{"compound": "monoclinic ZrO2", "space_group": "P21/c", "system": "Os-on-Zr substitution, charge +3, spin 1/2, about C1 symmetry, nucleus: Os with 7 O at 1.82 to 2.20 Å, part of the defect and with the most spin", "method": "DD-PBE0 on HSE06 geometries", "remark": "transition-metal guests' couplings missed their lab check; the orbital term is left out, and may be large; the isotropic part lacks core polarization", "b(¹⁸⁹Os) (with A∥ = a + 2b) [MHz]": 78.7}